Computed values

Compound  System  Theory  Remark  Mo-O distance in the transition state (breaking bond) [Å]  Magnitude of the transition state's imaginary frequency (rigid slab) [cm-1]  Net Bader charge on the adsorbate in the transition state [e]  Zero-point correction to the forward barrier [eV]
MoO2Br2(ads) → MoOBr2(ads) + O(ads) on the Mo(321) surface  -  rev-vdW-DF2  it probably has a faster way to split; further bonds break past the saddle  2.43  108  -2.40  -0.02
MoOCl2* → MoCl2* + O* on the Si-terminated Mo3Si(110) surface  -  rev-vdW-DF2  -  2.75  65  -1.55  -0.01
formation of MoOBr2* and OH* from MoO(OH)Br2* on the Mo/N-terminated (001) facet of β-phase Mo2N  -  rev-vdW-DF2  -  3.19  168  -1.37  -0.03
the reaction MoO2Cl2* → MoOCl2* + O* on Si-terminated tetragonal MoSi2(112) precovered with 8.1 Cl per nm²  1.24 nm² cell  rev-vdW-DF2  the layer has a lower arrangement that the search missed; the surface itself rearranges; the layer rearranges into a higher form than its reference, and a lower one may exist; may include a further rebuilding of the surface  2.40  72  -2.97  -0.02